Simulation summary

formula & system & functional & remark & ΔΔE_TS (covered − clean, each vs. gas phase) [eV] \\
\hline
surface reaction Mo(PF$_{3}$)$_{6}$(ads) → Mo(PF$_{3}$)$_{5}$(ads) + PF$_{3}$(ads) on Mo(110) at an initial PF$_{3}$ coverage of 1.7 nm⁻² & slab cell with a surface area of 1.75 nm² & RPBE//rev-vdW-DF2 & a lower path, on which other bonds change too, may exist; only an estimate, as no saddle converged; the clean surface's value is doubtful & 0.24 \\
the reaction Ir(MeCp)(cod)* → Ir(cyclo[CCH2CH2CHCHCH2CH2CH])(MeCp)* + H* on Ir(111) precovered with 3.7 NH per nm² & 1.61 nm² cell, cod: 1,5-cyclooctadiene & RPBE//rev-vdW-DF2 & the layer has a lower arrangement that the search missed; the search may have missed a lower arrangement of the layer; it binds differently on the clean surface; the clean surface's value is doubtful & 0.02 \\
reaction Rh(acac)(cod)* → Rh(cyclo[CH2CH2CHCHCH2CHCHCH])(acac)* + H* on Rh(111) precovered with 23.5 B per nm² & 1.57 nm² cell, acac: acetylacetonate, cod: 1,5-cyclooctadiene & rev-vdW-DF2 & this method missed its lab check on clean surfaces' barriers; the layer has a lower arrangement that the search missed; the surface itself rearranges; the search may have missed a lower arrangement of the layer; it binds differently on the clean surface & 1.11 \\